First-principles data

According to binary-encounter-Bethe (BEB) theory on Hartree-Fock orbitals with an ωB97M-V threshold, gaseous Co(CO)2(NO)(NCMe) (name: (acetonitrile)dicarbonyl(nitrosyl)cobalt) (remark: not checked against measurements; its ionization threshold is unsure; Hartree-Fock's electronic state may differ from DFT's; spin-contaminated) has an electron-impact ionization rate coefficient (Maxwellian electrons, kT = 2 eV) of 4.1e-16 m³/s, an electron-impact ionization rate coefficient (Maxwellian electrons, kT = 3 eV) of 2.5e-15 m³/s, an electron-impact ionization rate coefficient (Maxwellian electrons, kT = 5 eV) of 1.5e-14 m³/s and an electron-impact ionization rate coefficient (Maxwellian electrons, kT = 10 eV) of 8.4e-14 m³/s. According to optB88-vdW on rev-vdW-DF2 geometries, an ordered monolayer of the aminosilane C22H49NSi (O-H* + R-SiMe2(NMe2) → O-SiMe2R* + HNMe2, R = octadecyl) on hydroxylated α-Al2O3(0001), with 15.3 bridging OH per nm² (3.41 molecules per nm², 2 per cell) (remark: this kind of calculation missed its lab check; such changes were mostly too negative) has a change in work function on coating (the step in the vacuum level, with no band bending) of 0.52 eV. According to RPBE, cubic AuAl2 [Fm-3m, No. 225] (fluorite structure, uniaxial tension along [111], all other stress components relaxed) has a true tensile stress (at 1% tensile strain) of 1.14 GPa, a true tensile stress (at 2.5% tensile strain) of 2.78 GPa, a true tensile stress (at 5% tensile strain) of 5.39 GPa, a true tensile stress (at 7.5% tensile strain) of 7.82 GPa, a true tensile stress (at 10% tensile strain) of 9.88 GPa and a true tensile stress (at 12.5% tensile strain) of 11.5 GPa. According to harmonic transition-state theory on rev-vdW-DF2, the reaction CH3OH* → CH3O* + H* on Si-terminated TaSi2(10-12) (remark: this method missed its lab check on barriers; the surface itself rearranges) has a log10 of the forward rate constant in s⁻¹ (200 °C) of 9.8, a log10 of the forward rate constant in s⁻¹ (300 °C) of 10.4, a log10 of the forward rate constant in s⁻¹ (400 °C) of 10.8, a log10 of the backward rate constant in s⁻¹ (300 °C, per site at unit coverages) of -0.1 and a log10 of the reaction probability per collision from the gas (300 °C) of -1.3. According to ωB97M-V/SMD//B3LYP-D4, the splitting of the silicon model compound Si(SiH3)(OH)F-SiH3 at the Si-Si bond by the OH⁻ anion in water (plus 3 explicit H2O, etchant conc. 1 M, proceeding associatively) (remark: this method missed its lab check) has an electronic energy of the product complex relative to the separated reactants of -200.3 kJ/mol. According to LAK + Landauer transport, the CsCl-type NiAl Σ3 (112)[1-10] symmetric tilt boundary with Sn replacing Ni (solute coverage 4.98 atoms/nm²) (remark: the same calculation in r2SCAN missed its lab check on pure metals' clean boundaries; the solute changed the boundary's structure; may not be converged) has a specific resistance added to the clean boundary's of 0.445 fΩ m², a specific resistance of 0.751 fΩ m², a mean electron reflection probability of 44.0 % and a Landauer conductance per area of 0.5858 ×10¹⁵ S/m². According to PBEsol on r²SCAN geometries, Pd on Mo's site at the top of the slip by 1/2[1-11] on (110) in Mo [Im-3m] (remark: not checked against measurements) has a segregation energy (on the site nearest the fault plane, negative if bound) of -0.882 eV. At the HSE06 on r²SCAN geometries level, a Zn atom (bonded to 4 O; 3.99 Å from the defect) at interstitial H (charge -1; as a hydroxyl; nearest metals Zn at 2.4 Å, Zn at 2.5 Å, In at 2.7 Å, Zn at 2.8 Å and Zn at 3.3 Å) in amorphous indium gallium zinc oxide with an atomic ratio of In:Ga:Zn = 1:1:2 (remark: such values missed their lab check; a learned potential made the glass; metals trap two of the electrons, and in HSE06 such forms are almost never as stable as charge +1; includes a lasting rearrangement of the glass) shows a quadrupole coupling C_Q of ⁶⁷Zn of 18.7 MHz. At the transition-state theory on PBEsol with r²SCAN+rVV10's prefactor level, a single W adatom at a close-packed step on W(110) (remark: the same calculation in r2SCAN+rVV10 missed its lab check on barriers) shows a rate per path of descending the step by a hop (25 °C) of 2.6e-26 s⁻¹, a rate per path of descending the step by a hop (100 °C) of 1.2e-18 s⁻¹, a rate per path of descending the step by a hop (250 °C) of 6.3e-10 s⁻¹ and a rate per path of descending the step by a hop (400 °C) of 4.4e-05 s⁻¹. At the ωB97M-V/SMD//B3LYP-D4 level, the third transition state in the aqueous cleavage of the Ge-O bond of Ge(GeH3)3-OH (a cluster model of germanium) by HF2⁻ (3 further explicit waters, etchant at 1 mol/L, associative path; at this point: Ge-O breaks and 2 H transfers) shows a Ge-O Wiberg bond order (bond to the leaving group) of 0.38, an intrinsic atomic orbital charge on the central Ge of 0.47 e and an intrinsic atomic orbital charge on the leaving O of -0.80 e. According to a collision-limit estimate on ωB97M-V//PBE0-D3(BJ), the gas-phase reaction Ni(PMe3)2 → Ni(PMe3) + PMe3 (remark: not checked against measurements; unsure, as CCSD(T) disagrees; spin-contaminated; a ground state's spin is unsure) has a log10 of an upper bound on the high-pressure rate constant in s⁻¹ (200 °C) of -0.5, a log10 of an upper bound on the high-pressure rate constant in s⁻¹ (300 °C) of 2.9 and a log10 of an upper bound on the high-pressure rate constant in s⁻¹ (400 °C) of 5.2. According to ωB97M-V without VV10//ωB97X-D3(BJ), gaseous InH(NH2) (name: amidohydridoindium) (remark: not checked against measurements) has a mean static electronic polarizability of 8.38 Å³. According to r²SCAN+rVV10, monoclinic (P21/c) ZrO2 with Ti on 6.25% of the cation sites (clamped to the polar phase's (111) plane at -2% biaxial strain, in its own lowest orientation, one quasi-random Zr30Ti2O64 cell) (remark: not checked against measurements; the monoclinic phase is strongly distorted) has a shortest edge of the pseudocubic cell of 5.051 Å, a middle edge of the pseudocubic cell of 5.151 Å and a longest edge of the pseudocubic cell of 5.354 Å. At the r²SCAN level, Mg(Zn) in zincite (ZnO) (charge 0, atom: O with 1 Mg at 1.95 Å and 3 Zn at 1.97 to 1.98 Å, 2.0 Å from the defect) shows a Bader charge of O (ground state) of -1.36 e and a change in the Bader charge of O (from the perfect crystal) of -0.09 e. According to r²SCAN+rVV10, La in place of Hf paired with a vacancy of O at the 180° domain wall on (100) in polar orthorhombic (Pca21) Hf0.5Zr0.5O2 (with the tetragonal pattern reversed and the polar layers in register, cations ordered in planes that alternate along c, charge +1, defect at (0, 0, 0) and (-0.25, -0.25, -0.25) of the non-polar parent's cell, 3-fold O site, one defect per 51 Å² of wall) (remark: not checked against measurements; the defect changes its form as the wall passes; uncorrected for its images' field, which can attract the wall) has a size of its energy difference between the two domains of 1.587 eV. At the ωB97M-V//ωB97X-D3(BJ) level, the gas-phase abstraction Ru(C2H5)Cp(CO)2 + CH3 → Ru(C2H4)Cp(CO)2 + CH4 shows a Eckart tunneling factor at the highest transition state (100 °C) of 7.8, a Eckart tunneling factor at the highest transition state (200 °C) of 3.3, a Eckart tunneling factor at the highest transition state (300 °C) of 2.2 and a Eckart tunneling factor at the highest transition state (400 °C) of 1.8. At the PBE0-D3(BJ)//ωB97X-D3(BJ) level, the gas-phase dissociation MoCpMe → MoCp + CH3 (remark: not checked against measurements) shows a bond dissociation energy at 0 K of 2.98 eV. At the CCSD(T)//ωB97X-D3(BJ) level, the gas-phase dissociative ionization e⁻ + Si(vinyl)Cl2 → Si(vinyl)Cl + Cl⁺ + 2 e⁻ (remark: not checked against measurements) shows a thermochemical threshold energy at 0 K of 16.07 eV. At the LDA level, TiO2 (rutile phase, 8-f.u. supercell, 1 Ti replaced with Si) (film orientation: (110), biaxial strain: -2%, space group: C2/m, axes: ideal rutile cell with a ≤ b) (remark: the same calculation in PBEsol on the r2SCAN+rVV10 structure missed its lab check; for one orientation of the dopants) shows an optical permittivity along a of 6.48, an optical permittivity along b of 6.48 and an optical permittivity along c of 7.76. At the r²SCAN level, an O atom (bonded to 2 Ga and 1 Zn; 2.95 Å from the defect) at interstitial H (charge +1; as a hydroxyl; nearest metals Ga at 2.3 Å, Ga at 2.3 Å, Zn at 2.4 Å, Zn at 2.5 Å and In at 2.6 Å) in amorphous indium gallium zinc oxide with an atomic ratio of In:Ga:Zn = 2:2:1 (remark: not checked against measurements; a learned potential made the glass; includes a lasting rearrangement of the glass; without the cell's charged background, about 0.2 eV higher per unit of positive charge; with the core hole its sign may differ) shows an initial-state O 1s binding-energy shift (relative to its element's mean in the defect-free film) of 0.39 eV and an initial-state O 1s binding-energy shift (relative to the same atom without the defect) of 0.00 eV. According to scalar-relativistic r²SCAN, an isolated system of one neutral manganese atom and one neutral xenon atom (most stable electronic state found, E = 0 for the dissociated atoms) (remark: not checked against measurements) has an interaction energy (3.5 Å apart) of 0.099 eV and an interaction energy (3.75 Å apart) of 0.048 eV. According to PBEsol ΔSCF on r²SCAN geometries, a nearest-neighbor F(O)–P(Si) pair in quartz (SiO2) [P3221, No. 154] (charge -2, atom: P with 2 O at 1.67 Å and 1 Si at 2.44 Å, part of the defect) (remark: such values missed their lab check, which had only other elements) has a core-level P 2p binding-energy shift (relative to P on Si's site at charge +1) of -6.93 eV. At the transition-state theory on r²SCAN+rVV10 (no better than guessing on published processes) level, the initial uptake of HfCl4 after the inhibitor 1,3-diisopropylimidazol-2-ylidene (100 Pa; a full layer wherever it stays) on bare W(110) versus amorphous SiO2 with 4.1 OH per nm² (precursor at 10 Pa) (remark: this method missed its lab check on sticking probabilities; first steps on ideal surfaces, not a film's selectivity; one patch of a glass that a learned potential made; the slab has a lower form; this approach missed its lab check on selectivity; uptake on SiO2 may be too high; uptake on W(110) may be too high) shows a log10 of the uptake rate on W(110) over that on SiO2 (150 °C) of 0.0, a log10 of the uptake rate on W(110) over that on SiO2 (250 °C) of 0.0 and a log10 of the uptake rate on W(110) over that on SiO2 (350 °C) of 0.0. According to HSE, an O vacancy near the interface of amorphous HfO2 on amorphous In3GaZn2O8 (0.0 Å into the amorphous HfO2 from interface 2, total charge 0, reaction: the O vacancy + H2 → 2 H on its cations) (remark: one path at one site in one model; may include a change elsewhere in the stack; not checked against measurements) has a reverse barrier of 0.82 eV.